Q: What does DFT-PBEsol give for Ge5S2Se2Te in Cm?
A: The a-axis length is 13.41 Å, the b-axis length is 3.919 Å, the length of lattice vector c is 9.542 Å, the ρ_calc is 5.414 g/cm3, the nearest-neighbor distance averaged over all atoms is 2.587 Å and the interaxial angle β in the conventional cell is 119.3 degrees.